Computed values

At the DFT-r2SCAN level, Zr$_{3}$W$_{2}$GaC$_{4}$ in P6$_{3}$/mmc shows a magnetic moment per atom of 0.00 Bohr magnetons per atom.
According to DFT-r2SCAN, KYC3 in Pmmn has a magnetic moment per atom of 0.00 Bohr magnetons per atom.
At the DFT-PBEsol level, LiTa$_{6}$C$_{6}$F$_{2}$ in P$\bar{4}$m2 shows a magnetic moment per atom of 0.00 Bohr magnetons per atom.
According to DFT-r2SCAN, Pd$_{4}$P in Cmmm has a magnetic moment per atom of 0.00 Bohr magnetons per atom.
According to DFT-r2SCAN, CsK$_{2}$LuNb$_{2}$O$_{8}$ in P$\bar{3}$ has a magnetic moment per atom of 0.00 Bohr magnetons per atom.
According to DFT-r2SCAN, Mg$_{2}$ZrIr$_{2}$ in P4$_{1}$2$_{1}$2 has a magnetic moment per atom of 0.00 Bohr magnetons per atom.
At the DFT-r2SCAN level, TlSrInO$_{4}$ in P2$_{1}$/m shows a magnetic moment per atom of 0.00 Bohr magnetons per atom.
According to DFT-r2SCAN, Ti$_{6}$SnC$_{3}$ in P6$_{3}$/mmc has a magnetic moment per atom of 0.00 Bohr magnetons per atom.
At the DFT-r2SCAN level, ordered Ge$_{0.125}$Si$_{0.875}$N$_{2}$ in R$\bar{3}$ shows a magnetic moment per atom of 0.00 Bohr magnetons per atom.
At the DFT-r2SCAN level, Hf3N in R-3m shows a magnetic moment per atom of 0.00 Bohr magnetons per atom.
According to DFT-r2SCAN, K$_{3}$Mo$_{4}$O$_{12}$ in Im$\bar{3}$m has a magnetic moment per atom of 0.00 Bohr magnetons per atom.
At the DFT-r2SCAN level, Pa$_{2}$SnO$_{2}$ in I4/mmm shows a magnetic moment per atom of 0.40 Bohr magnetons per atom.
At the DFT-r2SCAN level, Sr$_{3}$Sc$_{2}$O$_{6}$ in I4/mmm shows a magnetic moment per atom of 0.00 Bohr magnetons per atom.
At the DFT-r2SCAN level, LuYO$_{3}$ in P6$_{3}$/mmc shows a magnetic moment per atom of 0.00 Bohr magnetons per atom.
According to r²SCAN+rVV10, Ta6CN2 in P-31m has a magnetic moment per atom of 0.00 Bohr magnetons per atom.
According to DFT-r2SCAN, DyNi2Si2 in I4/mmm, tetragonal (remark: 4f moments left out) has a magnetic moment per atom of 0.00 Bohr magnetons per atom.